Q: What does HSE06 hybrid DFT give for Na substituting for Zr in MgZr2 [C2/m] (1 in 24)?
A: The substitution energy is 1.7 eV.